Simulation summary

compound; case; functional; remark; contact hyperfine parameter for O-17 [MHz]; principal ¹⁷O hyperfine coupling constant of smallest magnitude [MHz]; ¹⁷O hyperfine coupling Ayy (intermediate-magnitude principal value) [MHz]; oxygen-17 principal hyperfine parameter A of largest magnitude [MHz]
amorphous form of InGaZnO4; "O atom (neighbours Ga at 1.93 Å (which has 4 O), Ga at 1.99 Å (5 O), Zn at 2.11 Å (5 O), In at 2.17 Å (3 O); 3.02 Å from the defect) at an O vacancy holding one H (charge 0; as H on metal; the missing O was bonded to 1 In and 3 Zn; nearest metals In at 1.6 Å, Zn at 2.2 Å, Zn at 2.3 Å, Zn at 3.0 Å and In at 3.2 Å)"; LAK on r2SCAN geometries; "not checked against measurements; a learned potential made the glass; it may ionize in a larger cell; this form is never the stable one in HSE06"; -43.6; -35.7; -35.9; -59.1